## Sr3GaN3 (P63/m), (10-11) surface, ending in Sr over N
DFT-r2SCAN results
surface energy: 0.88 J/m2